{"formula": "Al2S3", "sg": "Pbcn, No. 60", "xc": "r²SCAN", "density [g/cm³]": 2.96, "cohesive energy [eV/atom]": 4.35, "lab value": "Al2S3 (P61): cohesive energy = 4.59 eV per atom (heats of formation); Al2S3 (wurtzite, P63mc): density = 2.55 g/cm³"}
{"formula": "Ta38Os14C33", "sg": "P-3, No. 147", "xc": "GGA-PBEsol", "density [g/cm³]": 16.31, "energy above competing phases [meV/atom]": 49, "states at Fermi level [per eV per atom]": 0.34}
{"formula": "Cr2GaN", "sg": "P63/mmc, No. 194", "xc": "GGA-PBEsol", "density [g/cm³]": 7.15, "energy above competing phases [meV/atom]": 13, "states at Fermi level [per eV per atom]": 0.68, "lab value": "density = 6.82 g/cm³ (theoretical density from lattice parameters)"}
{"formula": "FeScRuO5", "sg": "I4/mmm, No. 139", "xc": "r²SCAN+U", "density [g/cm³]": 4.63, "energy above competing phases [meV/atom]": 282}
{"formula": "Zn2ZrO4", "sg": "Pc, No. 7", "xc": "r²SCAN", "density [g/cm³]": 5.79, "energy above competing phases [meV/atom]": 47, "cohesive energy [eV/atom]": 5.35}
{"formula": "V4MnCo3", "sg": "Im-3m, No. 229", "xc": "r²SCAN", "density [g/cm³]": 7.56, "energy above competing phases [meV/atom]": 43, "cohesive energy [eV/atom]": 4.66, "states at Fermi level [per eV per atom]": 0.45}
{"formula": "LiSi3BO8", "sg": "P1, No. 1", "xc": "r²SCAN", "density [g/cm³]": 2.59, "energy above competing phases [meV/atom]": 35, "cohesive energy [eV/atom]": 6.25}
{"formula": "BaLaO2", "sg": "P63/mmc, No. 194", "xc": "r²SCAN", "density [g/cm³]": 6.54, "energy above competing phases [meV/atom]": 95, "cohesive energy [eV/atom]": 5.82, "states at Fermi level [per eV per atom]": 0.18}
{"formula": "WMnB", "sg": "Fmmm, No. 69", "xc": "r²SCAN", "density [g/cm³]": 12.15, "energy above competing phases [meV/atom]": 139, "cohesive energy [eV/atom]": 6.02, "states at Fermi level [per eV per atom]": 0.50}
{"formula": "Pb2ZrO5", "sg": "P21/c", "xc": "r²SCAN+rVV10", "density [g/cm³]": 8.55, "energy above competing phases [meV/atom]": 41}
{"formula": "Co3Sn3As4", "sg": "Pbca, No. 61", "xc": "r²SCAN+rVV10", "density [g/cm³]": 7.83, "energy above competing phases [meV/atom]": 58, "cohesive energy [eV/atom]": 3.89, "states at Fermi level [per eV per atom]": 0.33}
{"formula": "CsFeO2", "sg": "Pna21", "xc": "r²SCAN+U", "density [g/cm³]": 4.61, "energy above competing phases [meV/atom]": 92}